Crystal; Space group; System; Functional; Surface formation energy [J/m2]
IrSnTe4; C2/m; (010) surface, 8.2 Å film; GGA-PBEsol; 0.7
CrRu2; C2/m; (001) surface, 18.1 Å film; GGA-PBEsol; 3.4
AgZn4 (001); C2/m; 16.5 Å film; r2SCAN meta-GGA; 0.9
Ti3GaN (100); P4/mbm; 5.7 Å film; PET-OMat-S (machine-learned potential); 1.9